DFT results

HSE06 run on orthorhombic Sr2Cd3O5 [#71] finished: formation energy = -1.62 eV/atom
r2SCAN run on trigonal Ti2Si3C5 [#156] finished: formation energy = -0.26 eV/atom
r2SCAN run on hexagonal Sr3ZnGe3Si2 [#189] finished: formation energy = -0.31 eV/atom
r2SCAN run on tetragonal InRh2Si [#123] finished: formation energy = -0.66 eV/atom